Cu11Ga3 (Pm), In substituting for Ga (site 1 of 2), 1 in 6
functional: r2SCAN+D3(BJ)
substitution energy: 0.63 eV

Sc4ZrNi2Bi (Fmmm), Sb substituting for Bi, 1 in 4
functional: DFT (PBEsol)
substitution energy: -0.67 eV